First-principles data

With r²SCAN, we obtain for the (11-20) surface of NaBC [P63/mmc] (8.4 Å film) a specific surface energy of 1.43 J m-2.
Calculations on Ba$_{3}$LaS$_{4}$(110) [P2/c, No. 13] (11.1 Å film) with HISS (remark: doubtful: it includes the strain energy of another functional's geometry) yield a specific surface energy of 0.60 J m-2.
Calculations on ThAu$_{2}$Si$_{2}$(100) [I4/mmm, No. 139] (4.3 Å film) with GGA-PBEsol yield a specific surface energy of 1.31 J m-2.
With SCAN+rVV10, we obtain for the (110) surface of W3Cr [Fm-3m] (4.4 Å film) (remark: doubtful: it includes the strain energy of another functional's geometry) a specific surface energy of 3.52 J m-2.
Calculations on Hf$_{5}$PtZn$_{4}$(101) [P4/mmm, No. 123] (12.9 Å film) with HSE (remark: doubtful: it includes the strain energy of another functional's geometry) yield a specific surface energy of 1.84 J m-2.
Calculations on Mo$_{2}$Si$_{3}$C$_{5}$(010) [Imm2, No. 44] (7.6 Å film) with r²SCAN+SOC (remark: doubtful: it includes the strain energy of another functional's geometry) yield a specific surface energy of 1.41 J m-2.
With HSE, we obtain for NiGaO$_{3}$(100) [R$\bar{3}$, No. 148] (8.2 Å film) (remark: doubtful: it includes the strain energy of another functional's geometry) a specific surface energy of 1.14 J m-2.
With GGA-PBEsol, we obtain for holmium(III) arsenate(110) [I4$_{1}$/amd, No. 141] (5.0 Å film) a specific surface energy of 0.71 J m-2.